crystal; symmetry; system; theory; mean distance from N to 2 O neighbours (for the defect's N) [Å]; bond length Li-O (the shortest at the defect) [Å]
β-Ga2O3; C2/m; Li on Ga's site next to N on O's site, charge +3, at a 4-fold site of Ga and a 3-fold site of O, C1 symmetry; PBEsol at r2SCAN's lattice; 1.252; 1.730